DFT results

| Formula | Symmetry | System | experiment | Method | Remark | Result |
|---|---|---|---|---|---|---|
| intermetallic Y3Cu4Zn2 | C2/m | - | - | LDA | - | density of electronic states g(E) within roughly 0.2 eV on either side of the Fermi level 0.718 states/eV per atom |
| intermetallic AgAl | P21/m | (001) slab, 19.9 Å slab | - | r2SCAN+D3(BJ)-ATM+SOC | - | density of electronic states g(E) within roughly 0.2 eV on either side of the Fermi level 0.242 states/eV per atom |
| intermetallic Cu3Al4 | R3m | (11-20) slab, 5.5 Å slab | - | r2SCAN | doubtful: the cells may differ in a second way, such as a distortion that only some of them made, so their differences needn't come from the stated change | density of electronic states g(E) within roughly 0.2 eV on either side of the Fermi level 0.410 states/eV per atom |
| L12 AuCu3 | Pm-3m | - | - | r2SCAN+SOC | - | density of electronic states g(E) within roughly 0.2 eV on either side of the Fermi level 0.257 states/eV per atom; ⟨v_F⟩ 8.534 10⁵ m/s |
| intermetallic SrPtIn | P-62m | (10-10) slab, 19.7 Å slab | - | r2SCAN | - | density of electronic states g(E) within roughly 0.2 eV on either side of the Fermi level 0.519 states/eV per atom |
| CaPdAgSi2 (calcium palladium silver silicide) | - | thin film exposing the (100) face, ~10 Å thick, outermost Ag replaced by Au | - | r2SCAN | - | density of electronic states g(E) within roughly 0.2 eV on either side of the Fermi level 0.464 states/eV per atom |
| EuOBr | P4/nmm | (101) slab, 10.6 Å slab | - | PBEsol | - | density of electronic states g(E) within roughly 0.2 eV on either side of the Fermi level 1.740 states/eV per atom; spin polarisation in the vicinity of the Fermi level 99.99 %; largest atomic spin magnetic moment 6.126 Bohr magnetons |
| intermetallic AuSn4 | - | thin film exposing the (001) face, ~10 Å thick | - | PBEsol | - | density of electronic states g(E) within roughly 0.2 eV on either side of the Fermi level 0.453 states/eV per atom |
| intermetallic Cr2Co | I4/mmm | - | - | r2SCAN-L | - | density of electronic states g(E) within roughly 0.2 eV on either side of the Fermi level 0.735 states/eV per atom; ⟨v_F⟩ 3.440 10⁵ m/s |
| SrPt2ZnGe (strontium platinum zinc germanide) | I-4m2 | - | - | r2SCAN+SOC | - | density of electronic states g(E) within roughly 0.2 eV on either side of the Fermi level 0.500 states/eV per atom |
| Sc2InS (scandium indium sulfide) | - | thin film exposing the (11-20) face, approximately 9 Å thick, indexed in the ordered unit cell, with Te on the outermost S sites | - | MS-PBEl | - | density of electronic states g(E) within roughly 0.2 eV on either side of the Fermi level 0.709 states/eV per atom |
| AuAsTe | C2/m | (001) slab, 19.7 Å slab | - | r2SCAN+D3(BJ) | - | density of electronic states g(E) within roughly 0.2 eV on either side of the Fermi level 0.231 states/eV per atom |
| ZrNi2Si2 | P4/nmm | - | - | HSE06 | - | density of electronic states g(E) within roughly 0.2 eV on either side of the Fermi level 0.265 states/eV per atom |
| Mn3Co | - | (0001) film, about 8 Å thick, with Ru for the outermost Co | - | r2SCAN | - | density of electronic states g(E) within roughly 0.2 eV on either side of the Fermi level 0.906 states/eV per atom |
| intermetallic Y5RuAg4 | P4/mmm | (101) slab, 10.3 Å slab | - | HSE12s | - | density of electronic states g(E) within roughly 0.2 eV on either side of the Fermi level 0.591 states/eV per atom |
| CrPdAs (chromium palladium arsenide) | Pnma | (001) slab, 15.1 Å slab | - | PBEsol | - | density of electronic states g(E) within roughly 0.2 eV on either side of the Fermi level 0.407 states/eV per atom; spin polarisation in the vicinity of the Fermi level 62.03 % |
| BaPdAs (barium palladium arsenide) | P-6m2 | (11-20) slab, 4.3 Å slab | - | TM | doubtful | density of electronic states g(E) within roughly 0.2 eV on either side of the Fermi level 1.111 states/eV per atom |
| intermetallic ScRu2Ga2 | P4/mbm | - | - | r2SCAN+SOC | - | density of electronic states g(E) within roughly 0.2 eV on either side of the Fermi level 0.348 states/eV per atom |
| HfRhSi (hafnium rhodium silicide) | Pnma | (100) slab, 12.9 Å slab | - | HSE06 | - | density of electronic states g(E) within roughly 0.2 eV on either side of the Fermi level 0.310 states/eV per atom |
| intermetallic CrPt | P4/mmm | - | CrPt (CuAu (L1_0) type, P4/mmm): ordered moment = 2.24 μB (for Cr, 298 K, neutron diffraction) | HSE06 | not the ground state | density of electronic states g(E) within roughly 0.2 eV on either side of the Fermi level 0.589 states/eV per atom; spin polarisation in the vicinity of the Fermi level 31.58 %; largest atomic spin magnetic moment 3.168 Bohr magnetons |
| intermetallic PdIn4 | P4/nbm | (101) slab, 4.3 Å slab | - | PBEsol | - | density of electronic states g(E) within roughly 0.2 eV on either side of the Fermi level 0.430 states/eV per atom |
| ordered PdIn0.5Al0.5 | P4/mmm | (110) slab, 17.3 Å slab | - | r2SCAN | - | density of electronic states g(E) within roughly 0.2 eV on either side of the Fermi level 0.321 states/eV per atom |
| intermetallic Au3CuIn | P21/c | (001) slab, 8.3 Å slab | - | HSE06 | doubtful | density of electronic states g(E) within roughly 0.2 eV on either side of the Fermi level 0.289 states/eV per atom |
| intermetallic MgZr2 | C2/m | (10-11) slab, 10.9 Å slab | - | PBEsol | - | density of electronic states g(E) within roughly 0.2 eV on either side of the Fermi level 0.975 states/eV per atom |
| intermetallic Co4AgAl5 | P4/mmm | (110) slab, 8.0 Å slab | - | r2SCAN+rVV10 | - | density of electronic states g(E) within roughly 0.2 eV on either side of the Fermi level 0.552 states/eV per atom |
| intermetallic Ru4CuAl5 | P4/m | (110) slab, 9.3 Å slab | - | PBEsol | - | density of electronic states g(E) within roughly 0.2 eV on either side of the Fermi level 0.702 states/eV per atom |
| intermetallic YPd2ZnGa2 | P-3m1 | (10-10) slab, 11.0 Å slab | - | optPBE-vdW | - | density of electronic states g(E) within roughly 0.2 eV on either side of the Fermi level 0.550 states/eV per atom |
| intermetallic Nb6Mo | C2/m | (100) slab, 10.2 Å slab | - | r2SCAN+SOC | - | density of electronic states g(E) within roughly 0.2 eV on either side of the Fermi level 1.198 states/eV per atom |
| Fe7Si (iron silicide) | I4/mmm | - | - | r2SCAN | - | density of electronic states g(E) within roughly 0.2 eV on either side of the Fermi level 0.646 states/eV per atom; spin polarisation in the vicinity of the Fermi level -44.32 %; largest atomic spin magnetic moment 2.568 Bohr magnetons |
| intermetallic AgSnBi | I4mm | - | - | HSE06 | - | density of electronic states g(E) within roughly 0.2 eV on either side of the Fermi level 0.331 states/eV per atom; ⟨v_F⟩ 11.20 10⁵ m/s |
| rhombohedral CaC6 | - | - | - | PBEsol+D3(BJ) | - | density of electronic states g(E) within roughly 0.2 eV on either side of the Fermi level 0.207 states/eV per atom |
| Ta2NbWC4 (tantalum niobium tungsten carbide) | P4mm | (110) slab, 11.1 Å slab | - | HSEsol | - | density of electronic states g(E) within roughly 0.2 eV on either side of the Fermi level 0.338 states/eV per atom |